Simulation summary

Ca6SnO8 (Fm-3m) by SevenNet-0 (machine-learned potential) → longitudinal sound speed in the polycrystalline material 6.942 km/s, transverse wave speed c_T in a polycrystalline solid 4.024 km/s, Θ_D (elastic) 541.6 K
rock salt ScN (Fm-3m, #225) by DFT (LDA) → longitudinal sound speed in the polycrystalline material 9.975 km/s, transverse wave speed c_T in a polycrystalline solid 6.170 km/s, Θ_D (elastic) 914.4 K [measured: Debye temperature 721 K]
BaCl2 (Fm-3m, #225), keeping the SrCl2 lattice by SevenNet-0 (machine-learned potential) → longitudinal sound speed in the polycrystalline material 4.398 km/s, transverse wave speed c_T in a polycrystalline solid 1.798 km/s, Θ_D (elastic) 196.7 K
ZnO (R-3m, #166), keeping the NiO lattice by CHGNet 0.3.0 (machine-learned potential) → longitudinal sound speed in the polycrystalline material 7.130 km/s, transverse wave speed c_T in a polycrystalline solid 3.419 km/s, Θ_D (elastic) 541.8 K [measured: unstrained ZnO (P63mc): longitudinal speed of sound 6.33 km/s, Debye temperature 419 K (298 K, from elastic constants, sound velocities); unstrained ZnO (zincite, P63mc): transverse speed of sound 2.95 km/s]
Mg3BIn (Pm-3m, #221) by MACE-MPA-0 (machine-learned potential) → longitudinal sound speed in the polycrystalline material 4.946 km/s, transverse wave speed c_T in a polycrystalline solid 2.442 km/s, Θ_D (elastic) 303.7 K
TiIr4Al (F-43m) by MACE-MPA-0 (machine-learned potential) → longitudinal sound speed in the polycrystalline material 4.627 km/s, transverse wave speed c_T in a polycrystalline solid 2.012 km/s, Θ_D (elastic) 268.4 K
Ba2NdPaO6 (Fm-3m) by MACE-MPA-0 (machine-learned potential) → longitudinal sound speed in the polycrystalline material 5.169 km/s, transverse wave speed c_T in a polycrystalline solid 2.703 km/s, Θ_D (elastic) 340.7 K
CsCl-type RhAl by MACE-MPA-0 (machine-learned potential) → longitudinal sound speed in the polycrystalline material 6.548 km/s, transverse wave speed c_T in a polycrystalline solid 3.606 km/s, Θ_D (elastic) 502.4 K